crystal & system & method & remark & interlayer binding energy (in AbA BcA stacking) [meV/Å²] \\
\hline
parallel bilayer of PtS2 on H-MoTe2 sliding from AbA BcA to AbA CaB stacking & stacking order: bottom → top, anions: uppercase, in-plane lattices: strained to match & LDA & not checked against measurements; the LDA lacks long-range dispersion & 16.58 \\